Computed values

ScZr4N [C2/c] was studied in r²SCAN, where its formation energy from the elements equals -0.67 eV/atom. Ni3Cu5 [Cmmm] was studied in OFR2, where its formation energy from the elements equals 0.04 eV/atom. Within r²SCAN, Tb2Fe17C2 [C2/m] is found to have a formation energy from the elements of -0.04 eV/atom. Within r2SCAN+rVV10, Ag2In2TeS3 [C2] is found to have a formation energy from the elements of -0.48 eV/atom. Within r2SCAN+rVV10, InAs2Se6 [C2/c] is found to have a formation energy from the elements of -0.15 eV/atom. Within r2SCAN+U, Cu11Mn13O32 [C2/m] is found to have a formation energy from the elements of -1.50 eV/atom. zirconium silicon selenide (ZrSiSe) [P4/nmm] was studied in r2SCAN+rVV10, where its formation energy from the elements equals -1.24 eV/atom. AuCu3-type PuPd3 [Pm-3m] was studied in r²SCAN, where its formation energy from the elements equals -0.71 eV/atom. Li2Co3O6 [Cc] was studied in r2SCAN+U+rVV10, where its formation energy from the elements equals -1.45 eV/atom. CsNdNb2O7 [Pmc21] was studied in HSEsol, where its formation energy from the elements equals -3.00 eV/atom. Within r²SCAN, Tb3ReB7 [Cmcm] is found to have a formation energy from the elements of -0.67 eV/atom. strontium tellurate (SrTeO4) [Pbcn] was studied in r²SCAN, where its formation energy from the elements equals -1.99 eV/atom. Y4GeS3 [Pm-3m] was studied in r²SCAN, where its formation energy from the elements equals -2.03 eV/atom. Within r²SCAN, Mg16CdAl12 [I-43m] is found to have a formation energy from the elements of 0.00 eV/atom. BiSb3Se6 [R3m] was studied in HSE06+D3, where its formation energy from the elements equals -0.30 eV/atom. Li2SrGeTe4 [I-42m] was studied in r2SCAN+rVV10, where its formation energy from the elements equals -0.97 eV/atom.